Compound; Space group; System; observed; Method; Remark; Result
nickel phosphide NiP2; -; slab model of the (001) surface, ~14 Å thick; -; DFT-r2SCAN; -; ionization energy 5.03 eV
chalcopyrite CuGaSe2; I-42d; (110) surface, 7.9 Å thick film; -; PET-OMAD-S (machine-learned potential); -; surface energy per unit area 0.38 J/m²
massicot (PbO); -; ultrathin sheet, number of layers: 2; -; PBE+D3(BJ); -; ionization energy 4.69 eV
Mg2Cd2S3Se; Cmmm; Sb replacing Se, doped at 1 in 4, biaxially strained by -1% in the (010) plane (tetragonal {001}); -; DFT-PBE; doubtful: the moment doesn't fit the electron count, so bands are partly filled on this k-mesh; "net magnetic moment of the simulation cell (spin only) 0.587 μ_B; highest spin magnetic moment among all atomic sites 0.112 μ_B"
SnGe4SiN8; C2/m; Sb replacing Ge (4-fold site), on 1 of 8 sublattice sites; -; DFT-PBEsol; -; substitution energy E_sub 2.34 eV
Hg2AsI; R3m; -; -; DFT-PBEsol; -; "a 4.500 angstrom; c lattice constant 22.86 angstrom; theoretical density 7.491 g/cc; average nearest-neighbor distance 2.675 angstrom; closest atom–atom distance 2.532 angstrom"
NaMnO2; P-1; neutral Mn vacancy, 32-atom cell, from the pure elements; -; DFT-r2SCAN; doubtful: it includes the strain energy of another functional's geometry; formation energy 5.26 eV
scandium tantalum indium carbide ScTaInC; P-6m2; neutral O at an interstitial site, periodic cell with 32 atoms; -; DFT-PBE; -; density of electronic states g(E) within roughly 0.4 eV on either side of the Fermi level 0.326 states/eV per atom
intermetallic RuCo5; C2/m; -; -; DFT-r2SCAN; -; "density of electronic states g(E) within roughly 0.2 eV on either side of the Fermi level 0.779 states/eV per atom; spin polarization near the Fermi level -46.94 %; highest spin magnetic moment among all atomic sites 1.927 μ_B"
rutile GeO2; P42/mnm; (001) surface, 5.8 Å thick film; bulk GeO2 (rutile, P42/mnm): band gap 4.68 eV; PBE0@PBE; -; calculated E_gap 4.81 eV
TaNbCN; R-3m; (11-20) surface, 4.7 Å film; -; DFT-r2SCAN; doubtful: it includes the strain energy of another functional's geometry; surface energy per unit area 3.00 J/m²
VNbO4; I-4m2; (100) surface, 5.8 Å film; -; DFT-PBE; -; "average nearest-neighbor distance 1.891 angstrom; height difference between the highest and lowest nuclei in the film 4.779 angstrom; closest atom–atom distance 1.766 angstrom"
γ-MoC; -; Fe replacing Mo, 12.5% Fe doping; -; DFT-PBEsol; -; density of electronic states g(E) within roughly 0.4 eV on either side of the Fermi level 0.318 states/eV per atom
In4GaBP3As3; Cm; -; -; DFT-r2SCAN; -; volume 23.3 Å³ per atom
C40 NbSi2; -; (0001) surface, 4.4 Å thick film; -; DFT (LDA); -; density of electronic states g(E) within roughly 0.2 eV on either side of the Fermi level 0.560 states/eV per atom
BVS4; I-4; Mo replacing vanadium, on 1 of 5 sublattice sites; -; DFT-PBEsol; -; "a 5.080 angstrom; c lattice constant 9.136 angstrom; mean distance between the dopant and its 4 nearest neighbours 2.212 angstrom; volume change per atom 1.492 %"
aluminum oxide Al2O3; Pnnm; (010) surface, 9.7 Å thick film; -; HSE06@PBE; -; ionization energy 8.81 eV
Ge4SeS3; -; ultrathin sheet; -; DFT-PBEsol; -; calculated E_gap 1.10 eV
B20 MnSi; -; (001) surface, 4.5 Å thick film; -; DFT-PBEsol; -; vacuum work function 4.46 eV
CoRu; Cmcm; (001) surface, 11.7 Å film; -; r²SCAN+rVV10; doubtful: it includes the strain energy of another functional's geometry; surface energy per unit area 2.69 J/m²
hafnium molybdenum nitride HfMoN2; P-6m2; (11-20) surface, 8.8 Å thick film; -; DFT-PBEsol; -; surface energy per unit area 2.39 J/m²
intermetallic Mg3Au; P63/mmc; (0001) surface, 4.3 Å thick film; -; DFT-PBE; doubtful; density of electronic states g(E) within roughly 0.2 eV on either side of the Fermi level 0.371 states/eV per atom
FeOCl-type ZrNBr; -; ultrathin sheet, number of layers: 3; -; DFT (LDA); -; hole effective mass (harmonic mean over directions) 0.484 m_e
scandium indium gallium oxide ScIn2GaO6; R3; neutral vacancy on the In sublattice (site 2 of 2), periodic cell with 40 atoms; -; DFT-PBEsol; -; "mean radial shift ⟨Δr⟩ of the defect's first neighbours (negative if inward) 0.170 angstrom; largest host-atom relaxation distance 0.284 angstrom"
Ga2NP; P3m1; -; -; DFT-PBEsol; -; volume 15.5 Å³ per atom
hcp Ni; P63/mmc; (0001) surface, 16.3 Å thick film; -; WC; -; net magnetization 0.64 μ_B/atom
hafnium vanadium germanide HfVGe; I4/mmm; (001) surface, 14.4 Å thick film; -; DFT-PBE; -; "average nearest-neighbor distance 2.651 angstrom; height difference between the highest and lowest nuclei in the film 11.69 angstrom; closest atom–atom distance 2.628 angstrom"
Al5PAs4; P1; neutral interstitial As, periodic cell with 30 atoms; -; DFT-HSE06; doubtful; calculated largest gap near EF 0.734 eV
Al3SbP2; Cc; neutral P vacancy (site 2 of 2), 36-atom cell, from the pure elements; -; DFT-r2SCAN; -; formation energy 4.43 eV
InBTeF4; F-43m; neutral vacancy on the In sublattice, 28-site supercell, all Δμ = 0 relative to the elemental phases; -; DFT-PBE; -; formation energy 2.59 eV
BaBiO2Br; I4mm; (100) surface, 4.1 Å thick film; -; DFT-PBEsol; -; "average nearest-neighbor distance 2.424 angstrom; height difference between the highest and lowest nuclei in the film 4.040 angstrom; closest atom–atom distance 2.053 angstrom"
Si7C; R3; -; -; TPSS; -; density of electronic states g(E) within roughly 0.4 eV on either side of the Fermi level 0.129 states/eV per atom